{"compound": "orthorhombic In₄PdRhBa₂", "space_group": "Amm2", "method": "r²SCAN", "formation energy [eV per atom]": -0.6}
{"compound": "tetragonal NaClF₄", "space_group": "I4̄m2", "method": "r²SCAN", "formation energy [eV per atom]": -1.4}
{"compound": "Sc3Ru3Ge2B", "space_group": "P-62m", "method": "r²SCAN", "formation energy [eV per atom]": -0.8}
{"compound": "rhombohedral CuIr₈Y₃", "space_group": "R3m", "method": "r²SCAN", "formation energy [eV per atom]": -0.6}
{"compound": "orthorhombic Ag₉Rh₄La₁₁", "space_group": "Cmmm", "method": "r²SCAN", "formation energy [eV per atom]": -0.4}
{"compound": "trigonal lutetium oxyselenide", "space_group": "P3̄m1", "method": "r²SCAN", "formation energy [eV per atom]": -3.4}
{"compound": "hexagonal Ni₂HfYP₂", "space_group": "P6₃/mmc", "method": "r²SCAN", "formation energy [eV per atom]": -1.2}
{"compound": "rhombohedral HoTlSe₂", "space_group": "R3̄m", "method": "r2SCAN+rVV10", "formation energy [eV per atom]": -1.6}
{"compound": "monoclinic SmTl₃Sb₂Se₆", "space_group": "C2/m", "method": "r2SCAN+rVV10", "formation energy [eV per atom]": -0.8}
{"compound": "monoclinic GaBiTe₃", "space_group": "P2₁/m", "method": "r2SCAN+rVV10", "formation energy [eV per atom]": -0.2}
{"compound": "monoclinic Al₃Au₈Ca₃", "space_group": "C2/m", "method": "r²SCAN", "formation energy [eV per atom]": -0.7}
{"compound": "rhombohedral Ga₃Zn₂Ag₆", "space_group": "R3̄m", "method": "r²SCAN", "formation energy [eV per atom]": 0.0}